compound, symmetry, system, method, remark, result
HfTe2, "P-3m1, no. 164", -, LDA, -, C13 18.11 GPa; C33 63.27 GPa; C44 24.11 GPa
tetragonal TiPbO3, -, "(110) biaxial strain, ε_∥ = +3%, ε_⊥ = 0", r2SCAN0, "doubtful: the step to a band edge, which was taken from another method's bands, may not hold here", calculated smallest direct gap 4.872 eV
NiRu2, "P-3m1, no. 164", -, MACE-MPA-0 (machine-learned potential), without LO-TO splitting, maximum zone-center phonon frequency (no LO-TO splitting) 207 cm⁻¹
InAlN2, Pmn21, -, r2SCAN+D4, -, mean atomic volume 12.6 Å^3/atom
wurtzite AlAs, -, biaxially strained by +3% in the (0001) plane, GFN1-xTB (tight binding), -, strain energy 15.74 meV per atom; average of the two in-plane principal stresses (tension taken as positive) 3.663 GPa
In2SeS, "P-6m2, no. 187", -, HSE06, -, calculated band gap 1.35 eV
Ti3Nb2N5, R-3m, at 3 GPa, LDA, -, average DOS within approximately ±0.2 eV of the Fermi level 0.406 states/eV per atom
Al2Ni3O6, "Pnnm, no. 58", -, PBE+U, -, formation energy from the elements -2.05 eV per atom
Ag3Li3SbAs, "P3m1, no. 156", -, MACE-MPA-0 (machine-learned potential), -, mean atomic volume 19.2 Å^3/atom
Al4P2AsSb, "Pmm2, no. 25", -, PBE+D3, -, frequency of the lowest Γ-point optical mode (negative values denote imaginary frequencies) 71.28 cm⁻¹
Pb2TiSnO6, Amm2, -, r2SCAN, -, conduction-band effective mass 0.37 m0
orthorhombic PtGe, -, uniaxial strain ∥ [010]: +1%, PBEsol, -, average DOS within approximately ±0.2 eV of the Fermi level 0.256 states/eV per atom; strain energy 0.606 meV per atom; uniaxial stress (tension positive) 1.008 GPa